First-principles data

[r2SCAN] LaSe on AlN(0001): interface energy = 1.67 J m-2